Al₃As₂Sb(11-20) slab [P3m1], 6.2 Å thick film / r²SCAN / IP: 5.36 eV
hafnium ditelluride [P6₃mc], sheet, 3 monolayers / LDA (remark: doubtful) / workfunction: 5.00 eV